Simulation summary

Task: estimate the r²SCAN ΔSCF result for a Ga atom (neighbours O at 1.81, 1.84 and 1.92 Å; H at 1.63 Å; nearest metal Zn at 2.95 Å; 1.63 Å from the defect) at an O vacancy holding one H (charge +1; as H on metal; the missing O was bonded to 2 Ga and 1 Zn; nearest metals Zn at 2.0 Å, Ga at 2.5 Å, Ga at 3.3 Å, In at 3.6 Å and In at 3.7 Å) in amorphous InGaZnO4 of low density (4.75 g/cm³) (remark: not checked against measurements; a learned potential made the glass; includes a lasting rearrangement of the glass; without the cell's charged background, about 0.2 eV higher per unit of positive charge).
Answer: Ga 2p core-level shift (CLS) from the mean Ga binding energy in the pristine film 0.48 eV

Q: What does r²SCAN+rVV10 give for the ligand transfer F* + SiHCl(CH3)2 → Cl* + SiHF(CH3)2, which hands Cl to a top Si atom (originally bonded to 3 O and 1 F) on amorphous SiO2 with 4.1 F/nm² (1.45 nm² cell) (remark: this method missed its lab check on barriers; one patch of a glass that a learned potential made)?
A: The activation barrier relative to the adsorbed state is 1.80 eV, the ETS − E_separated reactants is 1.33 eV, the reverse barrier from the adsorbed products is 1.51 eV and the overall barrier including desorption (largest rise from any state to a later one) is 1.80 eV.

Q: What does RPBE//rev-vdW-DF2 give for Ti(N(CH3)2)2(NH3) adsorbed on N/Ti-terminated TiN(100) (remark: the same calculation in rev-vdW-DF2 missed its lab check)?
A: The formation energy relative to Ti(s), CH4(g), NH3(g) and H2(g) is 3.92 eV.

Q: What does HSE06 give for Rh on Si's site in diamond cubic Si (Fd-3m) (charge 0, spin 1/2, about C3v symmetry, nucleus: Si with 4 Si at 2.35 to 2.36 Å, 5.88 Å from the atom with the most spin, mean of 3 alike) (remark: sensitive to the k-mesh; the isotropic part lacks core polarization)?
A: The isotropic hyperfine constant a(²⁹Si) is -7.14 MHz and the anisotropic ²⁹Si hyperfine constant b (A∥ = a + 2b) is -1.31 MHz.

Q: What does optB88-vdW//rev-vdW-DF2 give for the reaction CNC(CH2)NC* → CH2CNC* + CN* on Ru(0001) precovered with 3.9 CN per nm² (1.02 nm² cell) (remark: the same calculation in rev-vdW-DF2 missed its lab check on clean surfaces' barriers)?
A: The transition-state destabilisation relative to the clean surface, both energies referenced to the gas (positive = less stable) is 0.53 eV.

Q: What does r²SCAN+rVV10 give for fluorine atom bound to the bare platinum(111) surface (coverage 0.94 per nm²) (remark: the program warned about an electronic state)?
A: The shortest F_ads–Pt_surf bond distance is 1.95 Å.

Task: estimate the transition-state theory on rev-vdW-DF2//r²SCAN+rVV10 result for the reaction Hf(NMe2)4 → C8H23HfN4* + H* (by C-H scission; Hf(NMe2)4 = tetrakis(dimethylamido)hafnium) at a full inhibitor layer of pyridine (bound by pyridine → C5H4N* + ½ H2; 4.6 per nm²), less one molecule per cell, on clean Mo(110) (1.54 nm² cell, gas at 10 Pa) (remark: not checked against measurements; assumes that the H is carried off; with estimated vibrations).
Answer: log10 of the site-normalised net rate (s⁻¹) at 150 °C, parallel reactions not considered -9.6, log10 of the site-normalised net rate (s⁻¹) at 250 °C, parallel reactions not considered -8.9 and log10 of the site-normalised net rate (s⁻¹) at 350 °C, parallel reactions not considered -8.5

Q: What does PBEsol ΔSCF on r²SCAN+rVV10 geometries give for a C atom (bonded to 3 H and N; one of 4 alike) of intact adsorbed SiMe2(NMe2)2 on RuAl(110) (clean surface) (coverage 1.00 per nm²) (remark: not checked against measurements; the hole is probably overscreened in this small cell)?
A: The ΔBE(C 1s) vs. C bonded to 3 H and N in Me2Si(NMe2)2(g) after adding Φ of the adsorbate-free surface is -0.43 eV.

Q: What does a collision-limit estimate on ωB97M(2)//PBE0-D3(BJ) with Lindemann falloff give for the gas-phase reaction BH2OCH(CH2N(CH3)2)(CH3) → BH2OCHCH2N(CH3)2 + CH3 (remark: not checked against measurements)?
A: The upper-limit log10 k (k in s⁻¹) at 300 °C with 100 Pa of N2 as bath gas is -12.7.

Task: estimate the HSE06 result for a Hf atom (bonded to 7 O at 2.03 to 2.39 Å; 5.1 Å into the amorphous Hf0.5Zr0.5O2 from the SiO2/Hf0.5Zr0.5O2 interface nearest the channel's lower face) in a stack of Hf0.5Zr0.5O2/SiO2/Si(001) (remark: one small model of the interface).
Answer: hafnium partial atomic charge (IAO scheme, ground state) 1.58 e

Task: estimate the r²SCAN+rVV10//rev-vdW-DF2 result for *SiHBr3 → *SiBr3 + *H on C54-TiSi2(111) (Si-terminated) (remark: not checked against measurements).
Answer: reaction energy with each species adsorbed separately -0.80 eV

Q: What does PBEsol give for the band of the rock of NH2 bonded to Si (one mode per cell) at the reacting site after the step N-HfCl3* + NH3 → N-HfCl2(NH2)* + HCl (earlier: HfCl4 binds at N-H and loses Cl as HCl) on β-Si3N4(0001) functionalized with NH2 at 6.0/nm² and NH at 6.0/nm² (1.5 nm² cell) (remark: such values missed their lab check in r2SCAN+rVV10; the product may have lower forms; less sure, as it couples to atoms that were held)?
A: The ν̃_harm is 936 cm^-1.

Task: estimate the rev-vdW-DF2 result for the elementary step CHCH2CH2C* + * → CCH2CH2C* + H* on Ir(211) (remark: this method missed its lab check).
Answer: barrier height from the adsorbed reactant to the transition state 0.33 eV

Q: What does PBE0-D3(BJ)//ωB97X-D3(BJ) give for the gas-phase dissociative electron attachment e⁻ + NiCl2(NCMe) → NiCl(NCMe) + Cl⁻ (NCMe: acetonitrile) (remark: not checked against measurements)?
A: The thermochemical threshold at 0 K is -0.52 eV.

Q: What does LAK on r²SCAN geometries give for a Zn atom (bonded to 4 O at 1.94 to 2.02 Å) in In-Zn-O in the amorphous phase (In:Zn at. ratio 1:3) (defect-free, quenched sample 1) (remark: such values missed their lab check; a learned potential made the glass)?
A: The ⁶⁷Zn quadrupole coupling C_Q (eQV_zz/h) is 16.1 MHz.

Q: What does r²SCAN+rVV10 give for a free-standing (001) film of 2 cation layers cut from tetragonal (P42/nmc) Hf0.5Zr0.5O2 (indexed on a 3.6 × 3.6 × 5.2 Å cell, Hf and Zr in alternate planes, in-plane lattice relaxed, with areas as cut, bare, held to its symmetry) (remark: not checked against measurements; keeps its phase only while its symmetry is held; the k-mesh can miss a band edge)?
A: The two-surface average ionization energy (IE) is 8.66 eV, the EA (average of both surfaces) is 3.35 eV and the theoretical band gap (counting any surface states) is 5.31 eV.

Task: estimate the HSE06 result for an aluminum vacancy defect neighboring a substitutional magnesium impurity at the aluminum site (Vac_Al–Mg_Al) in α-Al2O3 (R-3c) (charge -1, spin 1/2, about C1 symmetry, nucleus: Al with 6 O at 1.82 to 2.03 Å, 1.86 Å from the atom with the most spin) (remark: the ground state is unsure; the isotropic part lacks core polarization).
Answer: aluminum-27 A-tensor principal value closest to zero -16.2 MHz, intermediate-magnitude principal value of the ²⁷Al hyperfine tensor -20.0 MHz and ²⁷Al principal hyperfine constant Aii (largest in magnitude) -20.2 MHz

Q: What does LDA give for yttrium–silicon co-doped tetragonal HfO2 (P42/nmc), on 12.5% and 6.25% of cation sites respectively, with 3.12% of O sites vacant as compensation (stress-free, one quasi-random Hf26Y4Si2O62 cell) (remark: not checked against measurements; the tetragonal cell is distorted, and is tetragonal only on average; the cell is held, and may deform if free)?
A: The average high-frequency dielectric constant ε∞ is 4.91.

Task: estimate the r2SCAN result for Pd5AgP (P4/mmm) (remark: not checked against measurements).
Answer: relative Fermi surface area of closed electron-like pockets 56 % and closed hole pocket share of the Fermi surface area 44 %

Q: What does r²SCAN-D4//ωB97X-D3(BJ) give for the gas-phase dissociative electron attachment e⁻ + InEt2 → InEt⁻ + C2H5 (remark: not checked against measurements)?
A: The thermochemical threshold at 0 K is 0.52 eV.

Task: estimate the HSE06 on r²SCAN+rVV10 geometries result for Er-doped antipolar orthorhombic Pbca Hf0.5Zr0.5O2 with 6.25% Er on the cation sites and 1.56% charge-compensating O vacancies on the O sites (stress-free, one quasi-random Hf15Zr15Er2O63 cell) (remark: not checked against measurements).
Answer: total energy difference with respect to the polar Pca2_1 polymorph -6.7 meV per formula unit

Task: estimate the RPBE result for the hcp Ru(0001) / 7 atomic planes of N-terminated WC-type TaN(0001) / hcp Ru(0001) junction (listed from the bottom up, matched at 16:13:16 surface cells, strained by up to 1.4%, each crystal's close-packed rows turned from the last one's by 14° then 14°) (remark: the same calculation in r2SCAN missed its lab check; an idealized interface).
Answer: Wad between the TaN and the upper Ru 2.17 J m-2

Q: What does harmonic transition-state theory on optB88-vdW//rev-vdW-DF2 give for the reaction Ti(CH3CH(CH2)CH3)Br3* → TiBr3* + CH3CH(CH2)CH3* on Al-terminated Al3Ti(110) (remark: the same calculation in rev-vdW-DF2 missed its lab check on barriers; the program warned about an electronic state)?
A: The common logarithm of the rate constant of the back reaction in s⁻¹ per site, at 300 °C and unit coverages is 8.9.

Q: What does scalar-relativistic r²SCAN give for the Be + Na system (two neutral atoms in free space) (lowest electronic state found, head-on collision, by centre-of-mass energy) (remark: not checked against measurements)?
A: The internuclear separation at closest approach for E = 1000 eV is 0.2092 Å and the internuclear separation at closest approach for E = 3000 eV is 0.1113 Å.

Task: estimate the B3LYP-D4/C-PCM with no outer waters result for the aqueous [Hf(CH3O3S)(OH)3(H2O)2] complex (distorted octahedral, singlet, ligand bound by 1 sulfuryl O; ligand, in any protonation state: methanesulfonate).
Answer: bond length r(O-H) at the H bearing the most positive charge 0.971 Å, zero-point energy 359.8 kJ/mol and ligancy of Hf 6

Q: What does DD-r²SCAN give for a substitutional lithium impurity at the hafnium site (Li_Hf) in monoclinic HfO2 (P21/c) (net spin 1 μB at charge -2 and 0 μB at charge -3) (remark: one charge is never the lowest (negative U); from an extrapolated curve; such values missed their lab check)?
A: The relaxation energy in charge state -2, from the equilibrium geometry of charge state -3 is 1.42 eV and the electron–phonon coupling strength (Huang–Rhys factor) in charge state -2, from the geometry of charge state -3 is 39.

Q: What does LC-ωPBE give for a silicon dangling bond with three oxygen back bonds near the interface between SiO2 and Si(001) (model 3) (3.6 Å into the amorphous SiO2 from interface 2, total charge 0, reaction: Si• + H2O → Si-OH + H) (remark: one path at one site in one model; the released atom ends up bonded, not free; not checked against measurements)?
A: The energy of the initial state with respect to the neutral dangling bond plus free H2O is -0.14 eV and the relative energy of the transition state (zero: separated neutral dangling bond and H2O gas molecule) is 0.88 eV.

Task: estimate the r²SCAN+rVV10 result for the reaction Si-N + H2O → Si-OH + H-N of one molecule with one Si-N bond in Hf2Si2O5N2 with an amorphous structure (at one 1.78 Å bond picked for a low transition state and for a low product, with the attacked Si bonded to 3 O and 1 N, and the leaving N to 3 Si at angles of 116° and 120° to the bond, in the product) (remark: a learned potential made the glass).
Answer: q_Bader(attacked Si) 3.25 e, Bader charge on the leaving N atom -2.04 e, Bader effective charge of the O atom originating from the molecule -1.51 e and Bader charge of the transferred hydrogen 0.51 e

Task: estimate the PBEsol ΔSCF on r²SCAN geometries result for an O atom (bonded to 2 Al at 1.75 to 1.81 Å and 2 Mo at 2.26 to 2.46 Å; 1.9 Å into the amorphous Al2O3 from the electrode's outer plane) in a stack of Mo(110)/a-Al2O3/Mo(110) (remark: atoms' shifts narrowly missed their lab check; one small model of the interface; the stack has a lower, rebuilt form; the oxide's binding energies are probably too high).
Answer: oxygen 1s photoelectron binding energy Eb below the Fermi level, calibrated to one experimental reference line 531.41 eV

Q: What does PBEsol on r²SCAN geometries give for vacancy-mediated lanthanum diffusion in Al3Sc (Pm-3m) (on Al's site, paired with a vacancy of Al, rich limits set by the pure elements or spontaneous vacancies, ignoring other compounds) (remark: the same calculation in r2SCAN missed its lab check; diffusion in real samples may be far faster)?
A: The activation energy for diffusion including vacancy formation in the aluminum-rich limit is 2.37 eV and the activation energy for diffusion including vacancy formation in the scandium-rich limit is 1.74 eV.

Q: What does rev-vdW-DF2 with HSE06 band edges give for Na on Al's site in YAG (Y3Al5O12) (Ia-3d) (on the 16a site with 6 O neighbours at a mean 1.92 Å, with the pure elements as reservoirs) (remark: a lower state may be missing; not checked against measurements)?
A: The defect formation energy at mid-gap is 5.88 eV and the most stable charge state with the Fermi level at midgap is -2 e.

Q: What does ωB97M-V//ωB97X-D3(BJ) give for the reaction Al(AsH3)(g) + e⁻ → Al⁺(g) + AsH3(g) + 2e⁻ (remark: not checked against measurements)?
A: The thermochemical threshold at 0 K is 5.81 eV.